{"compound": "tetragonal lead cadmium sulfide PbCd₃S₄", "space_group": "I4̄2m", "method": "PBEsol", "θD from the mean sound velocity [K]": 131.5}
{"compound": "In3AlAs2Sb2", "space_group": "Cmm2", "method": "PBEsol", "θD from the mean sound velocity [K]": 227.8}
{"compound": "rhombohedral cesium hexafluoroiodate(V)", "space_group": "R3̄m", "method": "HSE06", "θD from the mean sound velocity [K]": 92.55}
{"compound": "orthorhombic ordered Hf₀.₅Ti₀.₅Ge₂", "space_group": "Amm2", "method": "PBEsol", "θD from the mean sound velocity [K]": 387.8}
{"compound": "In3PSb2", "space_group": "Imm2", "method": "PET-OMat-S (machine-learned potential)", "θD from the mean sound velocity [K]": 213.5}
{"compound": "TiNbRu3Ga", "space_group": "Amm2", "method": "PBEsol", "θD from the mean sound velocity [K]": 459.3}
{"compound": "cubic Ag₆SbAsO₈", "space_group": "P23", "method": "HISS", "θD from the mean sound velocity [K]": 200.9}
{"compound": "orthorhombic intermetallic Pd₆In₃Ti₂Ga", "space_group": "Cmmm", "method": "PBEsol", "θD from the mean sound velocity [K]": 280.8}